Calculated properties

With PBEsol ΔSCF on r²SCAN+rVV10 geometries, we obtain for a surface Ru atom (bonded to H and 9 Ru, and to C and Hf of the adsorbate; 0.1 Å above the adsorbate-free surface's top heavy atom) beside reacted Hf(MeCp)2Me(OMe) (split into C13H17HfO (on Ru) and CH3 (on Ru)) on adsorbate-free Ru (0001) facet (surface coverage 0.63 nm⁻²) (remark: its lab check passed, but had no case like this; other products may be lower) a Ru 3d5/2 core-level binding energy relative to EF (calibrated against one experimental peak) of 279.75 eV and a Ru 3d5/2 core-level shift with respect to the substrate line of -0.25 eV. Calculations on a Ru atom (in C8H10O2Ru; bonded to 6 C, and to Pt of the surface) of the adsorbed product of the step Ru(dmbd)(CO)3 → Ru(dmbd)(CO)2* + CO* (dmbd = 2,3-dimethylbutadiene) on bare Pt(111) (coverage 0.94 per nm²) with RPBE ΔSCF on r²SCAN+rVV10 geometries (remark: its lab check passed, but had no case like this; the program warned about the relaxation's electronic state; its calibration, in a metal, may not carry over; the product may have lower forms; less sure for a transition metal in a compound) yield a Ru 3d5/2 core-level binding energy relative to EF (calibrated against one experimental peak) of 280.21 eV. Calculations on a surface Ru atom (bonded to 2 H, 6 Al and 4 Ru; 0.1 Å above the adsorbate-free surface's top heavy atom) beside intact adsorbed H2 on RuAl(110) (clean surface) (surface coverage 1.00 nm⁻²) with PBEsol ΔSCF on r²SCAN+rVV10 geometries (remark: its lab check passed, but had no case like this; partly dissociated, with a bond stretched by over 18%; its calibration, in a metal, may not carry over) yield a Ru 3d5/2 core-level binding energy relative to EF (calibrated against one experimental peak) of 279.00 eV. Calculations on a Ru atom (in O4Ru; bonded to 4 O, and to Si of the surface) of reacted RuO4 (split into Ru (on Si) and 4 × O (on Si)) on Si(100)-(2×1), with one Cl on each dimer atom (coverage 0.85 per nm²) with PBEsol ΔSCF on r²SCAN+rVV10 geometries (remark: its lab check passed, but had no case like this; its calibration, in a metal, may not carry over; other products may be lower; less sure, as electrons probably drifted into a level that the hole pulls down; less sure for a transition metal in a compound) yield a Ru 3d5/2 binding energy (referenced to the vacuum level of the adsorbate-free surface, calibrated to one measured line) of 284.38 eV.